- rhombohedral Cu$_3$Si$_2$ (R$\bar{3}$m, no. 166), +3.38% shear strain between [0001] and [1-100]: GGA-PBEsol density of states within about 0.2 eV of the Fermi level 0.270 states/eV per atom, energy relative to the unstrained cell 2.772 meV/atom, shear stress 2.101 GPa
- tetragonal Au$_4$Ge$_2$Zn (P4/mmm, no. 123): HSE03+SOC density of states within about 0.2 eV of the Fermi level 0.247 states/eV per atom
- monoclinic C$_2$NbVW$_2$ (Pm, no. 6): HSE06 density of states within about 0.2 eV of the Fermi level 0.358 states/eV per atom
- tetragonal AlCo$_2$Ge (P4/mmm, no. 123), on the lattice of Co2AlSi: r²SCAN density of states within about 0.2 eV of the Fermi level 0.239 states/eV per atom, mean Fermi velocity 7.212 10⁵ m/s, spin polarisation near the Fermi level 49.02 %, largest spin moment on one atom 0.741 μB
- trigonal Ga$_4$NP$_2$Sb (P3m1, no. 156): MS-PBEl density of states within about 0.2 eV of the Fermi level 0.110 states/eV per atom
- tetragonal InRu$_3$Ti$_2$ (P4/mmm, no. 123): HSE06 density of states within about 0.2 eV of the Fermi level 0.365 states/eV per atom
- Hf6NiAl2 (P-62m): BEEF-vdW density of states within about 0.2 eV of the Fermi level 0.968 states/eV per atom
- MgAlB4 (Immm): r2SCAN+D3(BJ) density of states within about 0.2 eV of the Fermi level 0.120 states/eV per atom
- cubic V$_3$W$_5$ (Im$\bar{3}$m, no. 229), on the lattice of Nb3W5: vdW-DF2 density of states within about 0.2 eV of the Fermi level 0.751 states/eV per atom
- tetragonal Au$_4$V (I4/mmm, no. 139), -1.5% biaxial strain in the (001) plane: rSCAN density of states within about 0.2 eV of the Fermi level 0.608 states/eV per atom
- NbTi3Sb2P2 (P3m1), +1.5% uniaxial strain along [0001]: r²SCAN density of states within about 0.2 eV of the Fermi level 0.419 states/eV per atom, energy relative to the unstrained cell 1.840 meV/atom, uniaxial stress, positive in tension 2.118 GPa
- orthorhombic C$_3$VZr$_2$ (Immm, no. 71), on the lattice of Zr2TiC3: GGA-PBEsol density of states within about 0.2 eV of the Fermi level 0.386 states/eV per atom, Drude plasma energy (mean over directions) 4.142 eV, resistivity times mean free path, ρλ (mean over directions) 13.15 10⁻¹⁶ Ω m²
- tetragonal RuTi$_2$W$_2$ (I4/mmm, no. 139): rev-vdW-DF2 density of states within about 0.2 eV of the Fermi level 0.577 states/eV per atom
- monoclinic AlCu$_2$ (P2$_1$/m, no. 11): r²SCAN density of states within about 0.2 eV of the Fermi level 0.207 states/eV per atom
- Cu3Sn4 (C2/m), +1.12% shear strain between [100] and [010]: LDA density of states within about 0.2 eV of the Fermi level 0.334 states/eV per atom, energy relative to the unstrained cell 0.289 meV/atom, shear stress 0.432 GPa
- orthorhombic Cu$_2$GeHgSe$_2$Te$_2$ (Fmm2, no. 42), -1.6% biaxial strain in the (010) plane: r²SCAN density of states within about 0.2 eV of the Fermi level 0.054 states/eV per atom, energy relative to the unstrained cell 4.204 meV/atom, mean in-plane stress, positive in tension -1.656 GPa
- hexagonal Mg$_3$Pt$_2$Sc$_3$ (P$\bar{6}$2m, no. 189): r²SCAN (remark: doubtful) density of states within about 0.2 eV of the Fermi level 0.672 states/eV per atom
- rhombohedral N$_3$TaTi$_2$ (R32, no. 155): optB88-vdW density of states within about 0.2 eV of the Fermi level 0.790 states/eV per atom
- NbIr3 (P63/mmc): WC density of states within about 0.2 eV of the Fermi level 0.356 states/eV per atom
- trigonal AlAsBi$_2$Ga$_2$ (P3m1, no. 156), on the lattice of Ga2AlAsSb2: AM05 density of states within about 0.2 eV of the Fermi level 0.079 states/eV per atom
- B2 MnPd (Pm-3m): HSE03 (remark: not the ground state) density of states within about 0.2 eV of the Fermi level 0.408 states/eV per atom, spin polarisation near the Fermi level -28.88 %, largest spin moment on one atom 4.490 μB; vs expt.: MnPd (CuAuI type, P4/mmm): ordered moment = 4.4 μB (for Mn, 298 K, neutron diffraction)
- tetragonal B$_2$PdPt (I$\bar{4}$m2, no. 119), at 4.5 GPa: r²SCAN density of states within about 0.2 eV of the Fermi level 0.156 states/eV per atom, mean Fermi velocity 6.209 10⁵ m/s
- orthorhombic cobalt phosphoselenide (CoPSe) (Pmn2$_1$, no. 31): r2SCAN+rVV10 density of states within about 0.2 eV of the Fermi level 0.041 states/eV per atom
- tetragonal CuHfRuSi$_2$ (I$\bar{4}$m2, no. 119): AM05 density of states within about 0.2 eV of the Fermi level 0.649 states/eV per atom